{"compound": "orthorhombic In6P5As", "space_group": "Pmm2, orthorhombic", "system": "aluminum substitutional on indium (Al(In)) (site 4 of 4), 1 in 12", "method": "DFT-HSE06", "calculated maximum gap around the Fermi energy [eV]": 1.428, "calculated HOMO-LUMO gap [eV]": 1.428}
{"compound": "hexagonal SnCuZr(11-20) surface", "space_group": "P63mc, hexagonal", "system": "4.4 Å film", "method": "HISS", "calculated energy gap [eV]": 0.00}
{"compound": "monoclinic Pb3SSe2(100) surface", "space_group": "P21/m, monoclinic", "system": "14.8 Å film", "method": "DFT-HSE06", "valence band maximum below the vacuum level [eV]": 5.08}
{"compound": "hexagonal Ni3Ta", "space_group": "P63/mmc, hexagonal", "system": "vanadium substitutional on tantalum, 1 in 6", "method": "DFT-PBEsol", "DOS near EF (about ±0.4 eV) [states/eV per atom]": 0.605}
{"compound": "rhombohedral Ga2In2N3As(11-20) surface", "space_group": "R3m, rhombohedral", "system": "7.1 Å film", "method": "DFT-HSE06", "calculated Eg (direct) [eV]": 1.001}
{"compound": "monoclinic CuScSe2(100) surface", "space_group": "C2/m, monoclinic", "system": "12.5 Å film", "method": "DFT-HSE06", "calculated energy gap [eV]": 1.56}
{"compound": "L12 Fe3Ga", "space_group": "Pm-3m", "method": "MS-PBEl", "DOS near EF (about ±0.4 eV) [states/eV per atom]": 0.485, "spin polarization around the Fermi energy [%]": -39.56, "maximum local spin moment [μ_B]": 2.441, "lab value": "Fe3Ga (Fm-3m): ordered moment = 1.5 μB (for Fe, 298 K, site A)"}
{"compound": "Au", "space_group": "Fm-3m", "system": "(0001) surface, 9.8 Å film", "method": "DFT-PBEsol", "average nearest-neighbour interatomic distance [Å]": 2.874, "distance between the top and bottom atomic planes of the slab [Å]": 7.060, "shortest interatomic distance [Å]": 2.864}
{"compound": "YHOS", "space_group": "P21/m", "system": "(010) surface, 3.9 Å film", "method": "SCAN+rVV10", "remark": "doubtful: it includes the strain energy of another functional's geometry", "γ_surf [J/m²]": 0.73}
{"compound": "orthorhombic MoWSiGe3", "space_group": "Amm2, orthorhombic", "method": "r²SCAN-L", "DOS near EF (about ±0.4 eV) [states/eV per atom]": 0.215}
{"compound": "triclinic SnCu4Pt3", "space_group": "P-1, triclinic", "method": "vdW-DF-cx", "DOS near EF (about ±0.4 eV) [states/eV per atom]": 0.342}
{"compound": "Li2HOCl", "space_group": "P4mm", "system": "neutral Li vacancy, 40-atom cell", "method": "r²SCAN+D3(BJ)", "total spin moment ms of the cell [μ_B]": 1}
{"compound": "Pd3Rh2", "system": "(0001) slab, about 11 Å thick ({111} on the underlying cubic axes)", "method": "PBEsol+SOC", "DOS near EF (about ±0.2 eV) [states/eV per atom]": 2.250}
{"compound": "monoclinic Zn2Cd4Se5Te", "space_group": "Cm, monoclinic", "system": "neutral vacant zinc site (Va(Zn)) (next to 2 Se and 2 Te), 36-atom cell, from the pure elements", "method": "AM05", "remark": "doubtful: it includes the strain energy of another functional's geometry", "E_f [eV]": 2.51}
{"compound": "tetragonal Al3ZnNi4(110) surface", "space_group": "P4/mmm, tetragonal", "system": "10.1 Å film", "method": "DFT-r2SCAN", "average nearest-neighbour interatomic distance [Å]": 2.428, "distance between the top and bottom atomic planes of the slab [Å]": 8.258, "shortest interatomic distance [Å]": 2.355}
{"compound": "monoclinic Mo4W2Ta2Ti(100) surface", "space_group": "C2/m, monoclinic", "system": "19.2 Å film", "method": "DFT-r2SCAN", "average nearest-neighbour interatomic distance [Å]": 2.678, "distance between the top and bottom atomic planes of the slab [Å]": 18.18, "shortest interatomic distance [Å]": 2.507}